Simulation summary

Formula & Symmetry & Case & Theory & Remark & Computed energy band gap [eV] \\
\hline
Cs2OsCl5Br (100) surface & I4mm, #107 & 7.3 Å thick film & r2SCAN meta-GGA & - & 0.40 \\
TiPtCuAl & F-43m & (110) surface, 10.8 Å film & HSE06 hybrid DFT & - & 0.00 \\
Cd2Sn2BiSb3 & C2, #5 & - & HSE06 hybrid DFT & - & 0.00 \\
TaNi4Ga & C2/m & (100) surface, 4.2 Å film & HSE06 hybrid DFT & - & 0.00 \\
SrPdSb (100) surface & I4_1md, #109 & 6.7 Å thick film & TASK & - & 0.00 \\
MgSnGe2O6 & R3, #146 & - & DFT-LDA & doubtful: this method may have relaxed the cell to another structure than the given one & 2.37 \\
MgZrNi2 & Fm-3m, #225 & - & DFT-LDA & - & 0.00 \\
PbAt2 & R-3m, #166 & - & HSE06 hybrid DFT & - & 2.11 \\
SrAuSbTe3 & P21/m & - & HSE06 hybrid DFT & - & 0.74 \\
Ag3Cu (110) surface & P4/mmm, #123 & 6.0 Å thick film & HSE06 hybrid DFT & - & 0.00 \\
TiCoNi4Al4 & Cm, #8 & - & vdW-DF2 & - & 0.00 \\
Y3NpSb4 & Pm-3m, #221 & - & DFT (PBEsol) & - & 0.00 \\
ScAlN2 (11-20) surface & P3m1, #156 & 8.3 Å thick film & HSE06 hybrid DFT & - & 3.30 \\
Hf2MnIr2PtAl2 & P-4m2 & - & HSE06 hybrid DFT & - & 0.00 \\
V5Mo2 & - & (100) film, about 9 Å thick ({332} on the underlying cubic axes), with Cr for the outermost V & r2SCAN meta-GGA & - & 0.00 \\
V2Te3 & C2/m & - & rVV10 & - & 0.00 \\
Cd2ZnSeTe2 (100) surface & I-4m2, #119 & 4.4 Å thick film & HSEsol & - & 2.61 \\
La2SeF2Cl2 & R-3m & sheet, 1 layer & HSE06+D3 & - & 3.78 \\
HfSn2GeO8 & Cmmm & (100) surface, 9.9 Å film & HISS+SOC & - & 3.60 \\
Rb6TeSF2 & Fm-3m, #225 & - & HSE06 hybrid DFT & - & 2.91 \\
TlSe-type KInS2 (100) surface & I4/mcm, #140 & 15.4 Å thick film & HSE06 hybrid DFT & - & 3.36 \\
Sc5ZrIn4 (110) surface & P4/mmm, #123 & 4.6 Å thick film & HSE12s & - & 0.00 \\
Hf6Ni2CO & C2/m, #12 & - & HSE06 hybrid DFT & - & 0.00 \\
Cs2HgSnTe4 (100) surface & I-42m, #121 & 13.5 Å thick film & DFT-LDA & - & 1.07 \\
Ge3SiC4 & Cm, #8 & - & HSE06 hybrid DFT & - & 0.46 \\
Co4FePtNi12 & P-1, #2 & - & HSE06 hybrid DFT & - & 0.00 \\
HfV2P (100) surface & Cmcm, #63 & 5.0 Å thick film & HSE06 hybrid DFT & - & 0.00 \\
Cs2I3BrF2 & I4mm, #107 & - & DFT-LDA & - & 0.95 \\
Pd8SbTe2 & - & (100)-cut slab, about 7 Å thick, orientation given in the ordered crystal's axes, with sulfur in place of the outermost tellurium & HSE06 hybrid DFT & - & 0.00 \\
PbBiPO5 & P-1, #2 & - & DD-r2SCANH+SOC & - & 5.44 \\
Sc6Zr2O (100) surface & C2/m, #12 & 5.8 Å thick film & HSE06 hybrid DFT & - & 0.00 \\
Y2OS2 (001) surface & P2_1/c, #14 & 10.1 Å thick film & HSE03 & - & 3.39 \\